[r2SCAN meta-GGA] Ta6Co6Be in R-3m: formation energy per atom = -0.17 eV/atom
[r²SCAN+U+rVV10] NiW2O7 in P1 (remark: the magnetic order is undecided): total magnetic moment per atom = 0.00 Bohr magnetons per atom
[HSEsol] tetragonal LiAlSiSe4 in I-4, tetragonal: theoretical minimum vertical gap between the valence and conduction bands = 3.80 eV, theoretical Eg^SOC = 3.71 eV, crystallographic density Dx = 3.71 g/cm^3, decomposition energy (negative if stable) = 14 meV per atom
[r2SCAN meta-GGA] orthorhombic W2CrCu3 intermetallic in Pma2, orthorhombic: maximum local moment m_max = 2.99 μ_B, magnetic polarization J = 0.00 T, spin polarization ratio at the Fermi energy (absolute value) = 0.00 %